Calculated properties

[r2SCAN meta-GGA] SrThOs4Si4 (strontium thorium osmium silicide) (space group P4/mmm, tetragonal): net moment = 0.00 μB per atom
[r²SCAN, intrinsic part, bands filled at 300 K] Ti7Ta3C8 (space group Pm): spin Hall conductivity in r2SCAN = -542 ħ/e S/cm, spin Hall conductivity in r2SCAN with the spin along its own flow = 234 ħ/e S/cm
[r2SCAN meta-GGA] HfTi2TaN4 (space group Cmcm): net moment = 0.00 μB per atom
[Boltzmann equation in r²SCAN] Y2IrO6 (yttrium iridium oxide) (space group P21/c, monoclinic): share of the lattice thermal conductivity that is tunnelling between modes at 300 K by the Boltzmann equation in r2SCAN = 8.78 %, mean width of the phonons, as a share of their frequency, at 300 K by the Boltzmann equation in r2SCAN = 2.71 %
[r²SCAN+rVV10] CsFeAlH6 (cesium iron aluminum hydride) (space group P-3m1, trigonal): volume = 16.9 Å³ per atom
[HSE06 hybrid DFT] Li3GeAs3Te7 (space group R3, rhombohedral): calculated least direct gap = 1.51 eV
[r2SCAN meta-GGA] ZnCoSe2 (zinc cobalt selenide) (space group P-4m2, tetragonal): density = 5.33 g/cm³, energy above competing phases = 5 meV/atom, cohesive energy = 3.39 eV/atom
[Boltzmann equation in r²SCAN] MgAl2SnP4 (space group I-4), temperature: 300, grain: 20: mean lattice thermal conductivity at 300 K by the Boltzmann equation in r2SCAN = 24.77 W/(m K), lattice thermal conductivity in its worst direction at 300 K by the Boltzmann equation in r2SCAN = 22.36 W/(m K), ratio of the best direction's lattice thermal conductivity to the worst's at 300 K by the Boltzmann equation in r2SCAN = 1.16, mean width of the phonons, as a share of their frequency, at 300 K by the Boltzmann equation in r2SCAN = 0.48 %, share of the lattice thermal conductivity that is tunnelling between modes at 300 K by the Boltzmann equation in r2SCAN = 0.36 %, mean lattice thermal conductivity in r2SCAN at 300 K in grains of 20 nm = 4.4 W/(m K)
[r2SCAN meta-GGA] SrSmNiO4 (space group I4mm): energy of formation = -2.65 eV per atom
[r2SCAN meta-GGA] Li2CuVSe2S2 (space group Pmm2): calculated band gap = 1.33 eV
[HSE06 hybrid DFT] scheelite-type ZrGeO4: calculated least direct gap = 5.98 eV, density = 6.07 g/cm³, energy above competing phases = -15 meV/atom
[r2SCAN meta-GGA] EuTa2WS6 (europium tantalum tungsten sulfide) (space group Amm2, orthorhombic): volume = 20.9 Å³ per atom